## W2Mn3Co (No. 166)
r²SCAN results
average on-site plus induced spin moment μs per Mn: 2.24 μ_B
average on-site plus induced spin moment μs per Co: 0.52 μ_B

## Sc4CoGa (No. 15)
r²SCAN results
average on-site plus induced spin moment μs per Co: 1.5 μ_B

## Co3MnO8 (No. 166)
r2SCAN+U+rVV10 results
average on-site plus induced spin moment μs per Co: 1 μ_B
average on-site plus induced spin moment μs per Mn: 3 μ_B

## K3CrRh2Se6 (No. 12)
r²SCAN results
average on-site plus induced spin moment μs per Cr: 3 μ_B

## K2CoPt2O6 (C2/m)
r2SCAN+U results
average on-site plus induced spin moment μs per Co: 3 μ_B

## LaCrO4 (I41/amd)
r2SCAN+U results
average on-site plus induced spin moment μs per Cr: 1 μ_B

## CoTa2S6 (No. 12)
r2SCAN+rVV10 results
average on-site plus induced spin moment μs per Co: 0.90 μ_B

## BaEr2NiO5 (Immm)
r²SCAN results
average on-site plus induced spin moment μs per Ni: 1.9 μ_B